Simulation summary

r2SCAN predicts that YSbTe (P4/nmm) has a volume of 28.3 Å³/atom.